According to r2SCAN+rVV10, Ba2P7Br (space group P21/m) has a single-crystal elastic constant C11 of 59.2 GPa, a single-crystal elastic constant C12 of 20.4 GPa, a single-crystal elastic constant C13 of 27.5 GPa, a single-crystal elastic constant C22 of 57.7 GPa, a single-crystal elastic constant C23 of 19.3 GPa and a single-crystal elastic constant C33 of 62.9 GPa.

According to r2SCAN+U, NbVO4 (space group C2/c) has a single-crystal elastic constant C11 of 350 GPa, a single-crystal elastic constant C12 of 75.7 GPa, a single-crystal elastic constant C13 of 253 GPa, a single-crystal elastic constant C22 of 206 GPa, a single-crystal elastic constant C23 of 126 GPa and a single-crystal elastic constant C33 of 366 GPa.

According to r2SCAN, Y7Ga2Te2 (space group Imm2) has a single-crystal elastic constant C11 of 95.9 GPa, a single-crystal elastic constant C12 of 47.6 GPa, a single-crystal elastic constant C13 of 41.5 GPa, a single-crystal elastic constant C22 of 99.8 GPa, a single-crystal elastic constant C23 of 39.3 GPa and a single-crystal elastic constant C33 of 94.1 GPa.

At the r2SCAN+rVV10 level, Cs3GeSe3 (space group C2/c) shows a single-crystal elastic constant C46 of 1.5 GPa.

According to r2SCAN+rVV10, C13H23N3O3 (space group P1) has a single-crystal elastic constant C11 of 21.3 GPa, a single-crystal elastic constant C12 of 10.9 GPa, a single-crystal elastic constant C13 of 8.0 GPa, a single-crystal elastic constant C22 of 17.9 GPa, a single-crystal elastic constant C23 of 10.0 GPa and a single-crystal elastic constant C33 of 19.5 GPa.

According to r2SCAN, BaLaCu2Si2 (space group P-3m1) has a single-crystal elastic constant C11 of 118 GPa, a single-crystal elastic constant C12 of 46.8 GPa, a single-crystal elastic constant C13 of 39.5 GPa, a single-crystal elastic constant C33 of 113 GPa, a single-crystal elastic constant C44 of 33.7 GPa and a single-crystal elastic constant C14 of 1.6 GPa.

At the r2SCAN level, V2W2Cr (space group C2/m) shows a single-crystal elastic constant C11 of 354 GPa, a single-crystal elastic constant C12 of 223 GPa, a single-crystal elastic constant C13 of 196 GPa, a single-crystal elastic constant C22 of 376 GPa, a single-crystal elastic constant C23 of 177 GPa and a single-crystal elastic constant C33 of 407 GPa.

At the r2SCAN+U level, CaFe2O4-type NaTi2O4 shows a single-crystal elastic constant C11 of 267 GPa, a single-crystal elastic constant C12 of 82.5 GPa, a single-crystal elastic constant C13 of 98.2 GPa, a single-crystal elastic constant C22 of 317 GPa, a single-crystal elastic constant C23 of 89.7 GPa and a single-crystal elastic constant C33 of 295 GPa.

According to r2SCAN, Hf2RuIn (space group P4/mmm) has a single-crystal elastic constant C11 of 268 GPa, a single-crystal elastic constant C12 of 70.0 GPa, a single-crystal elastic constant C13 of 92.1 GPa, a single-crystal elastic constant C33 of 155 GPa, a single-crystal elastic constant C44 of 20.9 GPa and a single-crystal elastic constant C66 of 61.8 GPa.

At the r2SCAN+rVV10 level, Bi4Sb2S9 (space group C2/c) shows a single-crystal elastic constant C46 of -3.8 GPa.

At the r2SCAN level, Y4Mg5Zr (space group P4/mmm) shows a single-crystal elastic constant C11 of 61.4 GPa, a single-crystal elastic constant C12 of 38.8 GPa, a single-crystal elastic constant C13 of 41.2 GPa, a single-crystal elastic constant C33 of 64.5 GPa, a single-crystal elastic constant C44 of 48.9 GPa and a single-crystal elastic constant C66 of 48.9 GPa.

At the r2SCAN level, ZrRuSi (space group P-62m) shows a single-crystal elastic constant C11 of 346 GPa, a single-crystal elastic constant C12 of 124 GPa, a single-crystal elastic constant C13 of 150 GPa, a single-crystal elastic constant C33 of 289 GPa and a single-crystal elastic constant C44 of 127 GPa.

At the r2SCAN+rVV10 level, AgGaP2S6 (space group C2) shows a single-crystal elastic constant C11 of 115 GPa, a single-crystal elastic constant C12 of 43.9 GPa, a single-crystal elastic constant C13 of 5.7 GPa, a single-crystal elastic constant C22 of 117 GPa, a single-crystal elastic constant C23 of 6.6 GPa and a single-crystal elastic constant C33 of 35.9 GPa.

According to r2SCAN, TiW4B6 (space group Cmmm) has a single-crystal elastic constant C11 of 611 GPa, a single-crystal elastic constant C12 of 217 GPa, a single-crystal elastic constant C13 of 189 GPa, a single-crystal elastic constant C22 of 586 GPa, a single-crystal elastic constant C23 of 241 GPa and a single-crystal elastic constant C33 of 549 GPa.

At the r2SCAN level, RbCON4H (space group P-1) shows a single-crystal elastic constant C44 of 3.3 GPa, a single-crystal elastic constant C55 of 3.8 GPa, a single-crystal elastic constant C66 of 13.5 GPa, a single-crystal elastic constant C14 of -1.4 GPa, a single-crystal elastic constant C15 of -1.9 GPa and a single-crystal elastic constant C16 of 1.9 GPa.

According to r2SCAN, Y6CO3N2 (space group C2/m) has a single-crystal elastic constant C44 of 112 GPa, a single-crystal elastic constant C55 of 111 GPa, a single-crystal elastic constant C66 of 113 GPa, a single-crystal elastic constant C15 of -6.5 GPa, a single-crystal elastic constant C25 of 6.1 GPa and a single-crystal elastic constant C35 of 0.0 GPa.

According to r2SCAN, BaS3O9 (space group P21) has a single-crystal elastic constant C46 of 2.9 GPa.

According to r2SCAN, ScRuAl2 (space group P21/m) has a single-crystal elastic constant C11 of 224 GPa, a single-crystal elastic constant C12 of 103 GPa, a single-crystal elastic constant C13 of 71.2 GPa, a single-crystal elastic constant C22 of 135 GPa, a single-crystal elastic constant C23 of 92.2 GPa and a single-crystal elastic constant C33 of 199 GPa.

At the r2SCAN level, Sr4Co3C5 (space group P-1) shows a single-crystal elastic constant C11 of 134 GPa, a single-crystal elastic constant C12 of 29.0 GPa, a single-crystal elastic constant C13 of 35.3 GPa, a single-crystal elastic constant C22 of 110 GPa, a single-crystal elastic constant C23 of 77.6 GPa and a single-crystal elastic constant C33 of 99.0 GPa.

At the r2SCAN level, BaTiO3 (space group P21/m) shows a single-crystal elastic constant C44 of 21.1 GPa, a single-crystal elastic constant C55 of 11.7 GPa, a single-crystal elastic constant C66 of 19.7 GPa, a single-crystal elastic constant C15 of -1.3 GPa, a single-crystal elastic constant C25 of 2.5 GPa and a single-crystal elastic constant C35 of -3.5 GPa.

According to r2SCAN+rVV10, InSn2Bi (space group I4/mmm) has a single-crystal elastic constant C11 of 110 GPa, a single-crystal elastic constant C12 of 23.3 GPa, a single-crystal elastic constant C13 of 22.6 GPa, a single-crystal elastic constant C33 of 113 GPa, a single-crystal elastic constant C44 of 3.8 GPa and a single-crystal elastic constant C66 of 1.1 GPa.

At the r2SCAN level, La4PtCu3 (space group Pmm2) shows a single-crystal elastic constant C11 of 76.2 GPa, a single-crystal elastic constant C12 of 44.1 GPa, a single-crystal elastic constant C13 of 52.4 GPa, a single-crystal elastic constant C22 of 83.0 GPa, a single-crystal elastic constant C23 of 50.2 GPa and a single-crystal elastic constant C33 of 67.3 GPa.

According to r2SCAN, NbRh8 (space group I4/mmm) has a single-crystal elastic constant C11 of 494 GPa, a single-crystal elastic constant C12 of 117 GPa, a single-crystal elastic constant C13 of 205 GPa, a single-crystal elastic constant C33 of 411 GPa, a single-crystal elastic constant C44 of 187 GPa and a single-crystal elastic constant C66 of 112 GPa.

According to r2SCAN, Fe5Ga3 (space group Cmmm) has a single-crystal elastic constant C11 of 206 GPa, a single-crystal elastic constant C12 of 81.9 GPa, a single-crystal elastic constant C13 of 142 GPa, a single-crystal elastic constant C22 of 211 GPa, a single-crystal elastic constant C23 of 137 GPa and a single-crystal elastic constant C33 of 158 GPa.

At the r2SCAN level, Ca2CuIrO6 (space group P-1) shows a single-crystal elastic constant C24 of 1.8 GPa, a single-crystal elastic constant C25 of 6.2 GPa, a single-crystal elastic constant C26 of -0.3 GPa, a single-crystal elastic constant C34 of -19.6 GPa, a single-crystal elastic constant C35 of 3.3 GPa and a single-crystal elastic constant C36 of -0.5 GPa.

According to r2SCAN, Sc3ZrO (space group P4/mmm) has a single-crystal elastic constant C11 of 92.9 GPa, a single-crystal elastic constant C12 of 70.9 GPa, a single-crystal elastic constant C13 of 80.6 GPa, a single-crystal elastic constant C33 of 139 GPa, a single-crystal elastic constant C44 of 70.3 GPa and a single-crystal elastic constant C66 of 68.8 GPa.

According to r2SCAN+rVV10, C10H6BrN3S (space group P-1) has a single-crystal elastic constant C44 of 10.6 GPa, a single-crystal elastic constant C55 of 5.3 GPa, a single-crystal elastic constant C66 of 4.4 GPa, a single-crystal elastic constant C14 of -1.1 GPa, a single-crystal elastic constant C15 of -2.0 GPa and a single-crystal elastic constant C16 of -0.4 GPa.

According to r2SCAN, Fe3PdSb8 (space group P2/m) has a single-crystal elastic constant C46 of -5.2 GPa.

According to r2SCAN+rVV10, Zn5Te4S (space group Imm2) has a single-crystal elastic constant C11 of 97.5 GPa, a single-crystal elastic constant C12 of 25.1 GPa, a single-crystal elastic constant C13 of 44.3 GPa, a single-crystal elastic constant C22 of 100 GPa, a single-crystal elastic constant C23 of 45.4 GPa and a single-crystal elastic constant C33 of 77.3 GPa.

At the r2SCAN level, HfIr3 (space group Pm-3m) shows a single-crystal elastic constant C11 of 447 GPa, a single-crystal elastic constant C12 of 228 GPa and a single-crystal elastic constant C44 of 223 GPa.

At the r2SCAN level, Ge7Si25 (space group P1) shows a single-crystal elastic constant C24 of 0.0 GPa, a single-crystal elastic constant C25 of 0.0 GPa, a single-crystal elastic constant C26 of -0.1 GPa, a single-crystal elastic constant C34 of 0.0 GPa, a single-crystal elastic constant C35 of 0.0 GPa and a single-crystal elastic constant C36 of 13.3 GPa.

At the r2SCAN level, NbNi2Zn (space group Pmmn) shows a single-crystal elastic constant C11 of 329 GPa, a single-crystal elastic constant C12 of 139 GPa, a single-crystal elastic constant C13 of 113 GPa, a single-crystal elastic constant C22 of 242 GPa, a single-crystal elastic constant C23 of 182 GPa and a single-crystal elastic constant C33 of 297 GPa.